According to DFT-r2SCAN, Ba2ZnCdO2Se2 (Pm, no. 6) has an effective mass of electrons of 0.35 m₀.
According to DFT (LDA), In4Br3Cl (Cm, no. 8) has an effective mass of electrons of 0.23 m₀.